First-principles data

crystal, symmetry, method, result
Ba2Cu2HfSe5, C2/m, r²SCAN+rVV10 shifted to the HSE06 gap, theoretical onset–gap separation (E_onset − E_gap) 0.30 eV; energy at which direct absorption first reaches 10 per micrometre 2.59 eV; α_direct at λ = 589 nm 2.4 per μm; ideal solar conversion efficiency of a 0.5 micron thick PV cell without phonon-assisted absorption 18.7 %
hexagonal GaFeU, P-62m, r²SCAN, average QTAIM atomic volume of U 20.9 Å³; average QTAIM atomic volume of Fe 14.8 Å³; average QTAIM atomic volume of Ga 16.0 Å³
orthorhombic Sn2Ir, Cmce, r²SCAN, imaginary part of the interband dielectric function at 3 eV 18; imaginary part of the interband dielectric function at 5 eV 15
tetragonal Cu4RhZr5, P4/mmm, r²SCAN, volume 17.4 Å³ per atom
tetragonal Pd3La2Ca, P4/mmm, r²SCAN, volume 23.8 Å³ per atom
C30H28CuN8O6S2, P-1, r²SCAN+rVV10, minimum nitrogen–hydrogen bond distance d_min 1.01 Å; minimum carbon–hydrogen bond distance d_min 1.08 Å; minimum carbon–nitrogen bond distance d_min 1.18 Å; minimum oxygen–nitrogen bond distance d_min 1.23 Å; minimum carbon–oxygen bond distance d_min 1.24 Å; C–C nearest-neighbor distance 1.39 Å
CuNbO3, Pnma, r²SCAN, average QTAIM atomic volume of Cu 11.7 Å³; average QTAIM atomic volume of Nb 9.1 Å³; average QTAIM atomic volume of O 11.8 Å³
orthorhombic IrS2, Pnma, r²SCAN, bulk-to-shear modulus ratio 1.68; longitudinal sound velocity 5.41 km s⁻¹; transverse sound velocity 3.12 km s⁻¹; mean acoustic wave velocity 3.46 km s⁻¹; TD 402 K; lower limit of lattice thermal conductivity 0.99 W m⁻¹ K⁻¹